Simulation summary

* adsorbed Ir(CH2CHCH2)2(CH2CHCH) on Al/Ir-terminated IrAl(110): rev-vdW-DF2 shortest interfacial Ir–Al bond, adsorbate Ir to surface Al 2.52 Å, shortest bond between an Ir atom of the adsorbate and an Ir atom of the surface 2.79 Å, shortest interfacial C–Ir bond, adsorbate C to surface Ir 2.05 Å, r_max(C–C), adsorbate-internal bonds 1.50 Å, longest iridium-carbon bond length in the adsorbate 2.29 Å